Computed values

| Formula | Space group | System | Method | Result |
|---|---|---|---|---|
| bixbyite indium oxide | Ia-3 | Ni atom occupying an In lattice site (NiIn) (site 1 of 2), site fraction 1/16 | vdW-DF-cx | computed energy of the lowest unoccupied state relative to the highest occupied state 0.000 eV |
| Hf2Zr2NbN5 | I4mm | (110) surface, 9.0 Å film | HSE06 | density of states within about 0.2 eV of the Fermi energy 0.189 states/eV per atom |
| Pb<sub>4</sub>CdTe<sub>5</sub> | C2/m | - | vdW-DF | computed E<sub>g</sub> (direct) 0.929 eV |
| potassium manganese fluoride (KMnF<sub>3</sub>) | - | (100) thin film, about 9 Å thick, with bromine in place of the outermost fluorine | r2SCAN | E<sub>vac</sub> − E<sub>CBM</sub> 3.47 eV |